First-principles data

## tetragonal CuAl3P2Se2 (P-4m2), temperature: 300, grain: 1
HSE06 results
lattice thermal conductivity along c at 300 K by the Boltzmann equation in HSE06: 4.27 W/(m K)